DFT-r2SCAN predicts that Bi7Ta3O18 in C2/m has an average QTAIM charge of Bi of 1.97 e, an average QTAIM charge of Ta of 3.04 e and an average QTAIM charge of O of -1.27 e. DFT-r2SCAN predicts that LiBa4W2N7 in P2/c, no. 13 has an energy separation ΔE to the next valence band of 0.00 eV. r2SCAN+rVV10 predicts that Tl5SbSe4Cl2 in Amm2 has an average Bader volume of Tl of 32.7 Å³, an average Bader volume of Sb of 21.4 Å³, an average Bader volume of Se of 33.3 Å³ and an average Bader volume of Cl of 30.9 Å³. DFT-r2SCAN gives silver orthosilicate (Ag4SiO4) in P42/n, no. 86 a single-crystal elastic constant C16 of -1.6 GPa.